DFT results

compound & case & theory & remark & k$_{stretch}$(Bi–In) for the 4 nearest In atoms [eV/Å²] \\
\hline
indium(III) arsenide & substitutional Bi on the As site ($\mathrm{Bi_{As}}$), zero net charge & PBEsol & the host's gap nearly or wholly closes in this functional & 5.5 \\